Computed values

Within DFT (r2SCAN), IrSi3As3 in Pmn21 is found to have a crystal density of 6.39 g/cm3 and an E_coh per atom of 4.54 eV atom⁻¹.

The (103) surface of Y3InTe2 in Immm was studied in r2SCAN+rVV10, where its work function φ equals 3.56 eV.

Within hybrid DFT (HSE06), Ag3In2AlO6 in C2/m is found to have a theoretical minimum vertical gap between the valence and conduction bands of 2.08 eV and a theoretical Eg (with SOC) of 2.02 eV.

Ba2CeTcO6 in Fm-3m was studied in DFT (PBEsol), where its net magnetic moment μ equals 0.00 μB per atom.

The (0001) surface of Ni3Be4Si2 in R3m (spin polarisation off) was studied in DFT (PBEsol), where its E_surf equals 1.67 J m⁻².

Nd2AlTiO5N in P21/m was studied in r2SCAN+rVV10, where its ΔHf equals -3.31 eV atom⁻¹.

Within DFT (r2SCAN), ScBeSi in I41md is found to have a crystal density of 3.00 g/cm3, a formation energy ΔEcp relative to the most competing phases of 20 meV per atom, an E_coh per atom of 4.77 eV atom⁻¹ and a total density of states (TDOS) at EF of 0.40 per eV per atom.

Within DFT (r2SCAN), Cs2KCrF6 in Fm-3m is found to have a modulus of elasticity in shear of 21 GPa and a Young's modulus of elasticity of 53 GPa.